According to r²SCAN shifted to the HSE06 gap, triclinic K2CaCr2O8·2H2O [P-1] has a refractive index at long wavelengths of 1.81, an electronic permittivity of 3.28, a refractive index at 589 nm of 1.86, a birefringence at long wavelengths of 0.047, a birefringence at 589 nm of 0.049 and a Abbe number of 20. According to DFT (r2SCAN), orthorhombic Pd5RhTi2 [Pbam] has a resistivity times mean free path along worst axis of 21.2 ×10⁻¹⁶ Ω m². According to r²SCAN+rVV10, triclinic Ga3FeFr4S8 [P1] has a calculated band gap of 1.7 eV. At the DFT (r2SCAN) level, monoclinic Ni7Si8 [P2/m] shows an electrons per atom (filled shells, Ni 3d) of 8.9, a band centre from the Fermi level (filled shells, Ni 3d) of -2.86 eV, an electrons per atom (filled shells, Si 3p) of 2.9 and a band centre from the Fermi level (filled shells, Si 3p) of -4.59 eV. At the r²SCAN+U level, CuMg30ZnO32 [Pmmm] shows a magnetisation of 0.020 T. At the r²SCAN+rVV10 level, monoclinic C9H3Cl2NO2S [C2/c] shows a quadrupole coupling size (S) of 29.1 MHz and a highest NQR line (S) of 15.7 MHz. According to DFT (r2SCAN), Na6H5Cl [C2/m] has an electrons per atom (filled shells, H 1s) of 1.6, a band centre from the valence band top (filled shells, H 1s) of -0.65 eV, an electrons per atom (filled shells, Cl 3p) of 5.8 and a band centre from the valence band top (filled shells, Cl 3p) of -2.93 eV. At the DFT (r2SCAN) level, rhombohedral Al2ZnAgSc4 [R-3m] shows an interband ε2 (3 eV) of 12 and an interband ε2 (5 eV) of 6.6. At the r²SCAN+rVV10 level, monoclinic CuTlAsCl6 [C2] shows a distance to the next valence band of its spin of 0.04 eV. According to DFT (r2SCAN), tetragonal AgRuPu2 [P4/mmm] has a net moment of 2.7 μB/atom. According to r²SCAN+rVV10, tetragonal PrKTe4 [P4/nbm] has a mean Bader basin volume (K) of 22.2 Å³, a mean Bader basin volume (Pr) of 21.6 Å³ and a mean Bader basin volume (Te) of 41.6 Å³. At the hybrid DFT (HSE06) level, orthorhombic C12H8Br2N4Ni [Fdd2] shows a calculated band gap of 3.0 eV. At the DFT (r2SCAN) level, V5GeSi2 [I4/mcm] shows a field gradient Vzz (Ge) of 4.04 ×10²¹ V/m², a field gradient's asymmetry (Ge) of 0.00, a quadrupole coupling size (Ge) of 19.1 MHz, a highest NQR line (Ge) of 3.19 MHz, a field gradient Vzz (Si) of 1.83 ×10²¹ V/m² and a field gradient's asymmetry (Si) of 0.37. At the DFT (r2SCAN) level, tetragonal ZnPtNiHf [I-4m2] shows a volume of 15 Å³/atom. According to r²SCAN+U, monoclinic LaVP2O8 [C2] has an electron density of states mass of 23 m_e, an effective density of conduction states at 300 K of 2.8e+21 per cm³, a distance to the next conduction band of its spin of 1.25 eV, a hole mass of 17 m_e, a hole density of states mass of 11 m_e and an effective density of valence states at 300 K of 9.6e+20 per cm³. At the r²SCAN+U+rVV10 level, orthorhombic CoCs3I5 [Pnma] shows a Neel temperature of 3.0 K, a mean field temperature of 5.0 K, a Curie Weiss temperature of -5.0 K and a magnon bandwidth of 0.87 meV. According to DFT (r2SCAN), cubic Ni16Sc6Si7 [Fm-3m] has a nearest neighbours (Ni–Si) of 2.32 Å and a nearest neighbours (Sc–Ni) of 2.71 Å. At the r²SCAN+U level, orthorhombic NpK5F9 [Cmc2_1] shows an energy above hull of 0.0 meV/atom and a density of 3.89 g/cm³. According to DFT (r2SCAN), monoclinic AlZn2Au7 [C2/c] has an electrons per atom (filled shells, Au 5d) of 9.7, a band centre from the Fermi level (filled shells, Au 5d) of -4.92 eV, an electrons per atom (filled shells, Zn 3d) of 10, a band centre from the Fermi level (filled shells, Zn 3d) of -7.84 eV, an electrons per atom (filled shells, Al 3p) of 2.7 and a band centre from the Fermi level (filled shells, Al 3p) of -4.45 eV. At the DFT (r2SCAN) level, NpTi4S8 [R-3m] shows a net moment of 0.0 μB/atom. According to hybrid DFT (HSE06), C10H12CuN4O6 [P-1] has a calculated band gap of 3.6 eV. According to DFT (r2SCAN), monoclinic MnZn2S3 [Cc] has a mean Bader charge (Zn) of 0.96 e, a mean Bader charge (Mn) of 1.22 e and a mean Bader charge (S) of -1.05 e. According to hybrid DFT (HSE06), tetragonal Cs2SCl4 [I4/mmm] has a calculated band gap of 3.5 eV. According to r²SCAN + spin-orbit coupling, monoclinic Tl3NaRb2Br6 [C2/m] has a valence spin splitting of 0.00 meV, a valence spin splitting coefficient α of 0.00 eV Å, a conduction spin splitting of 0.00 meV and a conduction spin splitting coefficient α of 0.00 eV Å.